DFT results

monoclinic Cr3VZr4Ge4 [C2/m, monoclinic] / DFT-PBEsol (remark: doubtful) / electronic density of states near the Fermi level (within about 0.4 eV): 0.675 states/eV per atom / spin polarisation near the Fermi level: 4.75 % / G_Hill: 82.78 GPa / Young's modulus (Voigt–Reuss–Hill average): 208.6 GPa / maximum zone-centre vibrational frequency of the computational cell: 316.1 cm⁻¹ / ν (Hill average): 0.260
monoclinic Sn5GeSi3C3 [Cm, monoclinic], (010)-plane biaxial strain: +1% / PBEsol+D3(BJ) / electronic density of states near the Fermi level (within about 0.4 eV): 0.130 states/eV per atom
monoclinic magnesium pyrovanadate [C2/m, monoclinic] / revM11 / computed minimum direct energy gap: 9.806 eV
cubic LaC [I-43m, cubic] / hybrid DFT (HSE06) (remark: doubtful: it includes the strain energy of another functional's geometry) / ΔE_f: 0.70 eV atom⁻¹
monoclinic RuLu2LiO6 [P2_1/c, monoclinic] / hybrid DFT (HSE06) / lowest zone-center optical phonon frequency (negative if imaginary): 59.11 cm⁻¹
rhombohedral SnAu2Sb [R-3m, rhombohedral], +1.5% (11-20) biaxial strain, out-of-plane dimension fixed / DFT-PBEsol / electronic density of states near the Fermi level (within about 0.2 eV): 0.477 states/eV per atom / avg. Fermi velocity v_F: 9.931 10⁵ m/s / total energy per atom referenced to zero strain: 5.866 meV per atom / average in-plane stress (σ_xx + σ_yy)/2 (tensile > 0): 2.631 GPa
tetragonal Ta2Si3C4Ge [I-4m2, tetragonal] / revTPSS (remark: doubtful) / electronic density of states near the Fermi level (within about 0.2 eV): 0.500 states/eV per atom
tetragonal GeHf2SiSb2 [P-4m2, tetragonal] / DFT (r2SCAN) / ΔE_f: -0.52 eV atom⁻¹
YAlWO6 [P312] / PET-OMAD-S+D3(BJ) (machine-learned potential) / lowest zone-center optical phonon frequency (negative if imaginary): 126.7 cm⁻¹ / average lattice thermal conductivity at 300 K: 6.349 W m-1 K-1 / in-plane (⊥ c) lattice thermal conductivity at 300 K: 6.653 W m-1 K-1 / c-axis lattice thermal conductivity at 300 K: 5.741 W m-1 K-1 / orientation-averaged phonon thermal conductivity at 300 K for isotopically pure material: 6.364 W m-1 K-1
cubic GaAu2Mn [Fm-3m, cubic], +2.4% uniaxial strain parallel to [110] / HISS / computed electronic band gap: 0.00 eV
tetragonal AlMg2LiSe4 [I-4, tetragonal] / DFT-PBEsol / ΔE_f: -1.13 eV atom⁻¹
NbBSe [R-3m], +1.5% uniaxial strain along [1-100] / PBEsol+DMFT / largest local d moment surviving at long times in the paramagnet: 0.053 μB / largest instantaneous d-shell magnetic moment: 1.681 μB / quasiparticle mass enhancement 1/Z: 1.056